Calculated properties

At the r²SCAN level, Na2SbAsSe4 (No. 1) shows an electronic permittivity by r2SCAN of 7.68. At the r²SCAN level, Sr2GaNbO6 (No. 12) shows an electronic permittivity by r2SCAN of 4.39. At the r²SCAN level, Rb2MgSiO4 (No. 36) shows an electronic permittivity by r2SCAN of 2.50. At the r²SCAN level, GaSi3P (Pmn21) shows an electronic permittivity by r2SCAN of 11.12.